Calculated properties

BEEF-vdW on rev-vdW-DF2 geometries predicts that an ordered monolayer of the carboxylic acid C13H26O2 (R-COOH → RCOO* + H*, R = dodecyl, H* on a surface anion) on bare monoclinic HfO2(001) (3.79 molecules per nm², 1 per cell) (remark: this kind of calculation missed its lab check; such changes were mostly too negative; includes a rearrangement of the surface) has a surface-dipole contribution to the work function change on coating (vacuum-level step, no band bending) of -1.75 eV.

optB88-vdW on rev-vdW-DF2 geometries predicts that an ordered monolayer of the thiol C12H23F3S (R-SH → RS* + ½ H2, R = 12,12,12-trifluorododecyl) on clean ruthenium (0001) surface (4.54 molecules per square nanometre, with 2 in the computational cell) (remark: this kind of calculation missed its lab check; such changes were mostly too negative; noisy by about 0.05 eV) has a work function shift relative to the uncoated surface of 0.26 eV.

BEEF-vdW on rev-vdW-DF2 geometries gives an ordered monolayer of the carboxylic acid C19H38O2 (R-COOH → RCOO* + ½ H2, R = octadecyl) on clean copper (100) surface (4.51 molecules per square nanometre, with 2 in the computational cell) (remark: this kind of calculation missed its lab check; such changes were mostly too negative) a work function shift relative to the uncoated surface of -0.60 eV.

rev-vdW-DF2 gives an ordered monolayer of the phosphonic acid C12H27O3P (R-PO(OH)2 → RPO3* + H2, R = dodecyl) on clean tantalum (110) surface (4.35 molecules per square nanometre, with 1 in the computational cell) (remark: this kind of calculation missed its lab check; such changes were mostly too negative) a work function shift relative to the uncoated surface of -2.16 eV.

optB88-vdW on rev-vdW-DF2 geometries predicts that an ordered monolayer of the thiol C11H24OS (R-SH → RS* + ½ H2, R = 11-hydroxyundecyl) on clean cobalt (0001) surface (4.76 molecules per square nanometre, with 1 in the computational cell) (remark: this kind of calculation missed its lab check; such changes were mostly too negative; noisy by about 0.05 eV) has a work function shift relative to the uncoated surface of -2.53 eV.

BEEF-vdW on rev-vdW-DF2 geometries gives an ordered monolayer of the aminosilane C16H37NSi (O-H* + R-SiMe2(NMe2) → O-SiMe2R* + HNMe2, R = dodecyl) on β-Si3N4(0001) substrate with 6.0 OH sites/nm² and 6.0 NH sites/nm² (2 molecules per square nanometre, with 1 in the computational cell) (remark: this kind of calculation missed its lab check; such changes were mostly too negative) a surface-dipole contribution to the work function change on coating (vacuum-level step, no band bending) of -1.12 eV.

rev-vdW-DF2 predicts that an ordered monolayer of the alkyne C12H5F17 (R-C≡CH → RCC* + ½ H2, R = 1H,1H,2H,2H-perfluorodecyl) on clean tungsten (110) surface (2.36 molecules per square nanometre, with 1 in the computational cell) (remark: this kind of calculation missed its lab check; such changes were mostly too negative) has a work function shift relative to the uncoated surface of -0.07 eV.

BEEF-vdW on rev-vdW-DF2 geometries gives an ordered monolayer of the aminosilane C16H21NSi (O-H* + R-SiMe2(NMe2) → O-SiMe2R* + HNMe2, R = biphenyl-4-yl) on (0001) face of α-quartz (SiO2) carrying 9.7 geminal silanol groups per square nanometre (1.95 molecules per square nanometre, with 2 in the computational cell) (remark: this kind of calculation missed its lab check; such changes were mostly too negative) a surface-dipole contribution to the work function change on coating (vacuum-level step, no band bending) of -0.78 eV.